Computed values

InMgAg2S4 (space group I-4, tetragonal); r2SCAN meta-GGA; average QTAIM atomic volume of Ag: 21.8 Å3; average QTAIM atomic volume of Mg: 6.4 Å3; average QTAIM atomic volume of In: 18.9 Å3; average QTAIM atomic volume of S: 30.1 Å3
Y2BiWO8 (space group Cmmm); r2SCAN meta-GGA; average QTAIM atomic volume of Y: 12.4 Å3; average QTAIM atomic volume of Bi: 16.1 Å3; average QTAIM atomic volume of W: 8.8 Å3; average QTAIM atomic volume of O: 14.8 Å3
Rh3NiY4 (space group Pmmm, orthorhombic); r2SCAN meta-GGA; average QTAIM atomic volume of Y: 14.8 Å3; average QTAIM atomic volume of Ni: 22.1 Å3; average QTAIM atomic volume of Rh: 25.6 Å3
C20H8F12N2O8Ru2 (space group P-1); r²SCAN+rVV10; average QTAIM atomic volume of N: 13.4 Å3; average QTAIM atomic volume of H: 6.0 Å3; average QTAIM atomic volume of Ru: 13.4 Å3; average QTAIM atomic volume of C: 7.7 Å3; average QTAIM atomic volume of O: 14.8 Å3; average QTAIM atomic volume of F: 15.2 Å3
FeMn2CrN (space group P4/mmm, tetragonal); r2SCAN meta-GGA; average QTAIM atomic volume of Cr: 11.7 Å3; average QTAIM atomic volume of Mn: 11.8 Å3; average QTAIM atomic volume of Fe: 15.7 Å3; average QTAIM atomic volume of N: 9.3 Å3
Bi2GaMg4 (space group P1, triclinic); r2SCAN meta-GGA; average QTAIM atomic volume of Mg: 8.4 Å3; average QTAIM atomic volume of Ga: 42.5 Å3; average QTAIM atomic volume of Bi: 48.1 Å3
Ni3K2S4 (space group Fddd, orthorhombic); r2SCAN meta-GGA; average QTAIM atomic volume of K: 21.2 Å3; average QTAIM atomic volume of Ni: 13.7 Å3; average QTAIM atomic volume of S: 26.1 Å3
Ir7V3 (space group C2/m, monoclinic); r2SCAN meta-GGA; average QTAIM atomic volume of V: 8.6 Å3; average QTAIM atomic volume of Ir: 16.0 Å3
PtY8As3Se4 (space group R-3m, rhombohedral); r2SCAN meta-GGA; average QTAIM atomic volume of Y: 15.7 Å3; average QTAIM atomic volume of Pt: 35.2 Å3; average QTAIM atomic volume of As: 33.2 Å3; average QTAIM atomic volume of Se: 32.7 Å3
SnBiCsSe4 (space group P21/m, monoclinic); r²SCAN+rVV10; average QTAIM atomic volume of Cs: 40.0 Å3; average QTAIM atomic volume of Bi: 24.5 Å3; average QTAIM atomic volume of Sn: 19.4 Å3; average QTAIM atomic volume of Se: 37.4 Å3
Rh2PtZnO6 (space group Cmmm, orthorhombic); r2SCAN meta-GGA; average QTAIM atomic volume of Zn: 10.0 Å3; average QTAIM atomic volume of Pt: 15.8 Å3; average QTAIM atomic volume of Rh: 11.4 Å3; average QTAIM atomic volume of O: 10.3 Å3
Pt3Pd (space group Cmmm, orthorhombic); r2SCAN meta-GGA; average QTAIM atomic volume of Pd: 13.7 Å3; average QTAIM atomic volume of Pt: 15.7 Å3
SnBaCs2O4 (space group I-4, tetragonal); r²SCAN+rVV10; average QTAIM atomic volume of Cs: 35.2 Å3; average QTAIM atomic volume of Ba: 27.4 Å3; average QTAIM atomic volume of Sn: 14.7 Å3; average QTAIM atomic volume of O: 19.4 Å3
Pd6LaCa (space group P-6m2, hexagonal); r2SCAN meta-GGA; average QTAIM atomic volume of Ca: 11.9 Å3; average QTAIM atomic volume of La: 18.3 Å3; average QTAIM atomic volume of Pd: 19.0 Å3
C19H18O2 (space group P21, monoclinic); r²SCAN+rVV10; average QTAIM atomic volume of C: 10.6 Å3; average QTAIM atomic volume of H: 6.5 Å3; average QTAIM atomic volume of O: 17.7 Å3
Sc6GeTe3S2 (space group C2/m, monoclinic); r2SCAN meta-GGA; average QTAIM atomic volume of Sc: 11.8 Å3; average QTAIM atomic volume of Ge: 31.1 Å3; average QTAIM atomic volume of Te: 36.2 Å3; average QTAIM atomic volume of S: 26.7 Å3
AmCu3Te3 (space group R-3, rhombohedral); r2SCAN meta-GGA; average QTAIM atomic volume of Cu: 15.6 Å3; average QTAIM atomic volume of Am: 22.8 Å3; average QTAIM atomic volume of Te: 34.5 Å3
Y8C3Se3S (space group R-3m, rhombohedral); r2SCAN meta-GGA; average QTAIM atomic volume of Y: 16.5 Å3; average QTAIM atomic volume of C: 23.7 Å3; average QTAIM atomic volume of Se: 31.0 Å3; average QTAIM atomic volume of S: 25.6 Å3
Pd2CaAs2 (space group P4/mmm, tetragonal); r2SCAN meta-GGA; average QTAIM atomic volume of Ca: 14.2 Å3; average QTAIM atomic volume of Pd: 19.5 Å3; average QTAIM atomic volume of As: 21.4 Å3
Rh3Mg7 (space group C2/m, monoclinic); r2SCAN meta-GGA; average QTAIM atomic volume of Mg: 6.7 Å3; average QTAIM atomic volume of Rh: 41.3 Å3
MgVCu4Al2 (space group P4/mmm); r2SCAN meta-GGA; average QTAIM atomic volume of Mg: 5.2 Å3; average QTAIM atomic volume of V: 10.9 Å3; average QTAIM atomic volume of Cu: 17.8 Å3; average QTAIM atomic volume of Al: 9.7 Å3
Ti3Fe2Be (space group P4/mmm); r2SCAN meta-GGA; average QTAIM atomic volume of Ti: 10.1 Å3; average QTAIM atomic volume of Fe: 16.7 Å3; average QTAIM atomic volume of Be: 12.3 Å3
TaInO4 (space group Pbcn, orthorhombic); r2SCAN meta-GGA; average QTAIM atomic volume of In: 11.2 Å3; average QTAIM atomic volume of Ta: 9.2 Å3; average QTAIM atomic volume of O: 12.8 Å3
Pr7Li8Ge10 (space group Cmmm, orthorhombic); r2SCAN meta-GGA; average QTAIM atomic volume of Li: 3.6 Å3; average QTAIM atomic volume of Pr: 22.9 Å3; average QTAIM atomic volume of Ge: 33.2 Å3
Na3Ba2US6 (space group C2/m); r²SCAN+rVV10; average QTAIM atomic volume of Na: 10.1 Å3; average QTAIM atomic volume of Ba: 26.9 Å3; average QTAIM atomic volume of U: 18.5 Å3; average QTAIM atomic volume of S: 35.7 Å3
Cr3Mn (space group Immm); r2SCAN meta-GGA; average QTAIM atomic volume of Cr: 13.5 Å3; average QTAIM atomic volume of Mn: 13.9 Å3
NiCu3F6 (space group C2/m, monoclinic); r²SCAN+U; average QTAIM atomic volume of Cu: 13.9 Å3; average QTAIM atomic volume of Ni: 8.4 Å3; average QTAIM atomic volume of F: 13.9 Å3
ordered GaSb0.5P0.5 (space group I-42d, tetragonal); r2SCAN meta-GGA; average QTAIM atomic volume of Ga: 17.6 Å3; average QTAIM atomic volume of Sb: 34.6 Å3; average QTAIM atomic volume of P: 26.8 Å3
Zn2FeSbO6 (space group R3); r²SCAN+U; average QTAIM atomic volume of Zn: 9.2 Å3; average QTAIM atomic volume of Fe: 7.7 Å3; average QTAIM atomic volume of Sb: 8.9 Å3; average QTAIM atomic volume of O: 11.9 Å3
VAgRb2Br6 (space group C2/m, monoclinic); r²SCAN+U+rVV10; average QTAIM atomic volume of Rb: 29.2 Å3; average QTAIM atomic volume of Ag: 19.8 Å3; average QTAIM atomic volume of V: 10.3 Å3; average QTAIM atomic volume of Br: 36.2 Å3
Na2Os2O7 (space group Imma); r2SCAN meta-GGA; average QTAIM atomic volume of Na: 8.7 Å3; average QTAIM atomic volume of Os: 10.0 Å3; average QTAIM atomic volume of O: 13.8 Å3
Al4InCuS8 (space group R3m, rhombohedral); r2SCAN meta-GGA; average QTAIM atomic volume of Cu: 14.2 Å3; average QTAIM atomic volume of In: 14.0 Å3; average QTAIM atomic volume of Al: 5.0 Å3; average QTAIM atomic volume of S: 26.3 Å3